| compound | symmetry | case | theory | remark | result |
|---|---|---|---|---|---|
| AgNO2 | No. 44 | n-type carriers | HSE06+SOC | - | thermopower S with 1e+18 carriers/cm³ at 300 K -648 μV/K; thermopower S with 1e+19 carriers/cm³ at 300 K -451 μV/K; thermopower S with 1e+20 carriers/cm³ at 300 K -258 μV/K; thermopower S with 1e+21 carriers/cm³ at 300 K -95 μV/K |
| HfNBr | No. 59 | at T = 300 K | r2SCAN+rVV10 | - | median group velocity of heat-carrying phonons along the direction of highest thermal conductivity 2.1 km/s; median phonon scattering time for heat-carrying modes in the direction of best heat conduction 10 ps |
| Mg2ZnTe3 | No. 9 | - | r2SCAN+rVV10 and r2SCAN | signs depend on the cell's orientation | d31 1.1 pC/N; d32 1.2 pC/N; d33 -2.4 pC/N; d35 -0.3 pC/N |
| FeNbTe2 | No. 53 | - | r2SCAN+rVV10 | - | total magnetic moment per atom 0.52 μ_B/atom |
| K2AgBi | No. 63 | - | r2SCAN+SOC | The undoped crystal's own electrons and holes change the coefficient by 10 μV/K or more up to 10¹⁸ per cm³ at 900 K, and the second set's often at heavier doping and lower temperature too. Those values hang on the gap, and on giving electrons and holes the same relaxation time. r2SCAN usually makes a gap too narrow. HSE06 gives these bands a gap of 1.12 eV | intrinsic Seebeck coefficient along the a axis at 600 K -734 μV/K; intrinsic Seebeck coefficient along the a axis at 900 K -524 μV/K; thermopower S (undoped, b direction, 600 K) -299 μV/K; thermopower S (undoped, b direction, 900 K) -207 μV/K; S_c (undoped, 600 K) -664 μV/K; S_c (undoped, 900 K) -492 μV/K |
| Co5Al4Si | P4/mmm | - | r2SCAN | - | average on-site force constant of Co 192 N/m; average on-site force constant of Al 185 N/m; average on-site force constant of Si 175 N/m |
| Dy2O2S | No. 164 | p-type transport | r2SCAN+SOC | - | thermopower S with 1e+18 carriers/cm³ at 900 K 727 μV/K; thermopower S with 1e+19 carriers/cm³ at 900 K 529 μV/K; thermopower S with 1e+20 carriers/cm³ at 900 K 333 μV/K; thermopower S with 1e+21 carriers/cm³ at 900 K 148 μV/K |
| M'-YTaO4 | - | - | r2SCAN | - | static relative permittivity 15.8 |
| AgZn2InTe4 | No. 121 | - | HSE06+SOC | - | undoped thermopower S at 900 K with relaxation time inversely proportional to the DOS -718 μV/K |
| Li2Ti3O7 | P21/m | electrons | r2SCAN+SOC | - | thermopower S with 1e+18 carriers/cm³ at 900 K -786 μV/K; thermopower S with 1e+19 carriers/cm³ at 900 K -587 μV/K; thermopower S with 1e+20 carriers/cm³ at 900 K -389 μV/K; thermopower S with 1e+21 carriers/cm³ at 900 K -196 μV/K |
| BaRh2Sn2 | I4/mmm | - | r2SCAN | - | resistivity at 300 K with current parallel to a 34 uOhm cm; ρ (I ∥ c) at 300 K 15 uOhm cm |
| L21 Ru2TiGe | - | n-type carriers | r2SCAN+SOC | The undoped crystal's own electrons and holes change the coefficient by 10 μV/K or more up to 10¹⁹ per cm³ at 300 K, up to 10²⁰ at 600 K and up to 10²¹ at 900 K, and the second set's often at heavier doping and lower temperature too. Those values, of which some even have their sign reversed, hang on the gap, and on giving electrons and holes the same relaxation time. HSE06 gives these bands a gap of 0.69 eV | thermopower S with 1e+18 carriers/cm³ at 900 K 72 μV/K; thermopower S with 1e+19 carriers/cm³ at 900 K 62 μV/K; thermopower S with 1e+20 carriers/cm³ at 900 K -58 μV/K; thermopower S with 1e+21 carriers/cm³ at 900 K -193 μV/K |